Calculated properties

4H-silicon carbide, Bi_Si defect, Wyckoff 2b site, 4-fold coordinated by C, mean neighbour distance 1.89 Å by HSE06 hybrid DFT → nearest-neighbor Bi-C distance (charge state +1) 2.13 Å, magnitude of the Bi displacement from its lattice site for defect charge +1 0.00 Å